First-principles data

At the DFT-PBEsol level, α-gallium (remark: doubtful: the k-mesh, or the interpolation on it, may be too coarse) shows a resistivity ρ at 300 K of 12.7 μΩ cm. When it is measured, the resistivity is 13.6 μΩ cm (298 K).